DFT results

r2SCAN+U predicts that MnPa2O6 in Immm has a density of 9.00 g cm⁻³.
DFT-r2SCAN predicts that BaFeAlTe₄ in Imm2, orthorhombic has a density of 5.13 g cm⁻³, an energy above the convex hull of competing phases of 201 meV atom⁻¹ and a cohesive energy of 3.45 eV/atom.
DFT-r2SCAN gives SrAc₂Sc₂O₇ in I4/mmm, tetragonal a density of 6.95 g cm⁻³, an energy above the convex hull of competing phases of 44 meV atom⁻¹ and a cohesive energy of 6.69 eV/atom.
DFT-r2SCAN predicts that Li₂CuNbO₄ in Cmcm, orthorhombic (no spin) has a density of 3.93 g cm⁻³ and a cohesive energy of 5.29 eV/atom.
DFT-r2SCAN predicts that Rb2LiMoCl6 in P-6m2 has a density of 3.06 g cm⁻³, an energy above the convex hull of competing phases of 22 meV atom⁻¹ and a cohesive energy of 3.47 eV/atom.
DFT-r2SCAN predicts that CaIrP in P2₁3, cubic has a density of 7.40 g cm⁻³, an energy above the convex hull of competing phases of -92 meV atom⁻¹, a cohesive energy of 5.33 eV/atom and a density of states at the Fermi energy of 0.19 per eV per atom.
DFT-r2SCAN gives CoTcO₃ in R3c, rhombohedral a density of 6.49 g cm⁻³ and a cohesive energy of 5.35 eV/atom.
DFT-r2SCAN gives Sr₂Pt₂In in C2/c, monoclinic a density of 8.97 g cm⁻³, an energy above the convex hull of competing phases of -30 meV atom⁻¹, a cohesive energy of 4.39 eV/atom and a density of states at the Fermi energy of 0.35 per eV per atom.
r2SCAN+U predicts that CrSiO3(OH) in Pm has a density of 4.41 g cm⁻³ and an energy above the convex hull of competing phases of 130 meV atom⁻¹.
r2SCAN+rVV10 predicts that LiGa2BrCl6 in Fdd2 has a density of 2.30 g cm⁻³, an energy above the convex hull of competing phases of 39 meV atom⁻¹ and a cohesive energy of 3.15 eV/atom.
r2SCAN+U predicts that CsAgMnF₆ in F4̄3m, cubic has a density of 4.36 g cm⁻³ and an energy above the convex hull of competing phases of 34 meV atom⁻¹.
r2SCAN+rVV10 predicts that ScHS in P6̄m2, hexagonal has a density of 3.50 g cm⁻³, an energy above the convex hull of competing phases of -77 meV atom⁻¹ and a cohesive energy of 4.82 eV/atom.
r2SCAN+rVV10 predicts that Te₄Se₅ in C2, monoclinic has a density of 5.59 g cm⁻³, an energy above the convex hull of competing phases of 0 meV atom⁻¹ and a cohesive energy of 2.61 eV/atom.
DFT-r2SCAN gives ScCoSn in I4/mmm, tetragonal a density of 6.49 g cm⁻³, a cohesive energy of 4.44 eV/atom and a density of states at the Fermi energy of 0.318 per eV per atom.
DFT-r2SCAN gives CuPdPtS₃ in Imm2, orthorhombic a density of 6.99 g cm⁻³, an energy above the convex hull of competing phases of 22 meV atom⁻¹, a cohesive energy of 4.17 eV/atom and a density of states at the Fermi energy of 0.35 per eV per atom.
DFT-PBE gives RbNa₂AuO₂ in Pnnm, orthorhombic a density of 5.02 g cm⁻³, an energy above the convex hull of competing phases of -11 meV atom⁻¹ and a cohesive energy of 3.11 eV/atom.
DFT-r2SCAN predicts that V₄IrPtB₄ in Pmmm, orthorhombic (no spin) has a density of 10.32 g cm⁻³, a cohesive energy of 6.36 eV/atom and a density of states at the Fermi energy of 0.704 per eV per atom.
r2SCAN+U gives cobalt monoxide in C222₁, orthorhombic a density of 6.42 g cm⁻³. Measurements on CoO (fcc, Fm-3m) find a density of 6.45 g/cm³.
DFT-r2SCAN predicts that Na₄Mn₃As₂Se₂ in Cmm2, orthorhombic has a density of 3.87 g cm⁻³, an energy above the convex hull of competing phases of 93 meV atom⁻¹ and a cohesive energy of 3.07 eV/atom.
DFT-r2SCAN gives CuMnF4 in P-1 a density of 4.45 g cm⁻³, an energy above the convex hull of competing phases of 23 meV atom⁻¹ and a cohesive energy of 4.13 eV/atom.
DFT-r2SCAN predicts that Na₃GeO₃ in R3̄, rhombohedral has a density of 3.09 g cm⁻³, an energy above the convex hull of competing phases of 40 meV atom⁻¹ and a cohesive energy of 4.00 eV/atom.
DFT-r2SCAN gives Be₂B₆ON₆ in R3̄m, rhombohedral (no spin) a density of 3.26 g cm⁻³, a cohesive energy of 6.27 eV/atom and a density of states at the Fermi energy of 0.072 per eV per atom.
DFT-r2SCAN predicts that SrSnN₂ in R3̄m, rhombohedral has a density of 6.74 g cm⁻³, an energy above the convex hull of competing phases of 81 meV atom⁻¹ and a cohesive energy of 4.07 eV/atom.
DFT-r2SCAN gives cubic Laves phase LuAl2 in Fd-3m a density of 6.65 g cm⁻³, a cohesive energy of 4.38 eV/atom and a density of states at the Fermi energy of 0.56 per eV per atom. Measurements on LuAl2 (Fd-3m) find a density of 6.552 g/cm³ (X-ray density).
r2SCAN+rVV10 gives Hf₂Zr₃P₂Te₄ in R3̄m, rhombohedral a density of 7.79 g cm⁻³, an energy above the convex hull of competing phases of -6 meV atom⁻¹, a cohesive energy of 5.63 eV/atom and a density of states at the Fermi energy of 0.25 per eV per atom.
DFT-r2SCAN predicts that FrRbGaF₅ in Pmmm, orthorhombic has a density of 4.76 g cm⁻³.
r2SCAN+U predicts that CsFeSi2O6 in P1 has a density of 3.44 g cm⁻³ and an energy above the convex hull of competing phases of 52 meV atom⁻¹.
DFT-r2SCAN predicts that Y₅Fe₂Te₂ in Cmcm, orthorhombic has a density of 5.82 g cm⁻³, an energy above the convex hull of competing phases of 14 meV atom⁻¹, a cohesive energy of 4.53 eV/atom and a density of states at the Fermi energy of 0.41 per eV per atom.
r2SCAN+U gives ferrous oxide in Pnma, orthorhombic a density of 5.08 g cm⁻³. In the lab, FeO (Fm-3m) shows a density of 6 g/cm³ (300 K).
DFT-r2SCAN gives CsCr₅Te₃Se₅ in Cm, monoclinic a density of 5.59 g cm⁻³, a cohesive energy of 3.49 eV/atom and a density of states at the Fermi energy of 0.042 per eV per atom.
DFT-PBE gives ZnBeS₂ in I4̄2d, tetragonal a density of 3.37 g cm⁻³, an energy above the convex hull of competing phases of 15 meV atom⁻¹ and a cohesive energy of 3.67 eV/atom.
r2SCAN+rVV10 predicts that K₂TcBr₆ in Fm3̄m, cubic has a density of 4.00 g cm⁻³, an energy above the convex hull of competing phases of 6 meV atom⁻¹ and a cohesive energy of 3.20 eV/atom.